Crystal & Symmetry & Theory & Electron effective mass [m0] \\
\hline
orthorhombic BeCu₂SiS₄ & No. 40 & DFT (LDA) & 0.47 \\